Q: What does PBE give for tetragonal Ho3Mn4Ge6 in I4/mmm?
A: The volume is 18.0 Å³/atom.